First-principles data

neutral Sc atom interacting with a neutral Ag atom in vacuum, lowest electronic state found, relative to the separate atoms
functional: scalar-relativistic MP2
remark: not checked against measurements
interaction energy (0.7 Å apart): 555.2 eV
interaction energy (0.8 Å apart): 324.1 eV
interaction energy (0.9 Å apart): 197.5 eV
interaction energy (1 Å apart): 124.5 eV
interaction energy (1.1 Å apart): 79.95 eV
interaction energy (1.2 Å apart): 51.75 eV